| compound | system | theory | remark | result |
|---|---|---|---|---|
| (001)-oriented monoclinic HfO<sub>2</sub> with an aminated surface of 3.8 NH<sub>2</sub> bridges and 3.8 OH bridges per nm² | reaction C4H9S* → C4H8 + S* + H* at a full inhibitor layer of butanethiol (bound by BuSH + NH2* → C4H9S* + NH3; 3.8 per nm²), slab cell with a surface area of 1.06 nm² | HSE06-D3(BJ)//r²SCAN+rVV10 | r2SCAN+rVV10 missed its lab check on layers' densities and losses; a higher saddle may lie on the way; other bonds change too; the slab has a lower form | activation barrier 3.14 eV |
| bare TiN(100) | reaction CCTBA → Co2(CO)6* + C6H10* (CCTBA = dicobalt hexacarbonyl tert-butylacetylene) at a full inhibitor layer of butanethiol (bound by BuSH → C4H9S* + ½ H2; 5.6 per nm²), 1.78 nm² cell, gas at 10 Pa | transition-state theory on optB88-vdW//r²SCAN+rVV10 | not checked against measurements; a structure isn't fully relaxed; a surface atom is drawn up, over an unknown barrier; from a constrained structure, not a true saddle; its electronic state is in doubt; the final products' energy is unknown; the reference layer relaxed to a lower form; with estimated vibrations | common logarithm of the net per-site reaction rate in s⁻¹ at 150 °C, competition from other reactions ignored -73.5; common logarithm of the net per-site reaction rate in s⁻¹ at 250 °C, competition from other reactions ignored -59.9; common logarithm of the net per-site reaction rate in s⁻¹ at 350 °C, competition from other reactions ignored -50.6 |
| clean copper (111) surface | reaction HfCp(NMe2)3 → C11H22HfN3* + H* (by C-H scission; HfCp(NMe2)3 = (cyclopentadienyl)tris(dimethylamido)hafnium) at a full inhibitor layer of butyltrihydroxysilane (bound by Si(nBu)(OH)3 → SiC4H11O3* + ½ H2; 5.4 per nm²), less one molecule per cell,, slab cell with a surface area of 1.48 nm² | r²SCAN+rVV10 | not checked against measurements; a surface atom is drawn up, over an unknown barrier; from a constrained structure, not a true saddle; the inhibitors move aside, over an unknown barrier; the reference layer relaxed to a lower form | transition-state energy relative to the separated reactants 3.39 eV; ΔE‡ (from the adsorbed state) 3.98 eV; ΔE<sub>TS</sub>, inhibited minus uninhibited surface, each at its best site 4.04 eV |
| bare W(110) | reaction WF6 → WF5* + F* at a full inhibitor layer of butanethiol (bound by BuSH → C4H9S* + ½ H2; 6.1 per nm²), less one molecule per cell,, 1.48 nm² cell, gas at 10 Pa | transition-state theory on rev-vdW-DF2//r²SCAN+rVV10 | not checked against measurements; a lower path may exist; from a constrained structure, not a true saddle; the inhibitors move aside, over an unknown barrier; the product can fall back, so it assumes a further step that takes 1 s; the reference layer relaxed to a lower form; the top may be a constrained point on the way into the layer; with estimated vibrations | common logarithm of the net per-site reaction rate in s⁻¹ at 250 °C, competition from other reactions ignored 3.2; common logarithm of the net per-site reaction rate in s⁻¹ at 400 °C, competition from other reactions ignored 1.1; common logarithm of the net per-site reaction rate in s⁻¹ at 550 °C, competition from other reactions ignored -1.4 |